Simulation summary

Task: estimate the r2SCAN+SOC result for rhombohedral Sb (R-3m) (+3% biaxial strain in the (10-10) plane).
Answer: density of states within about 0.2 eV of the Fermi level 0.079 states/eV per atom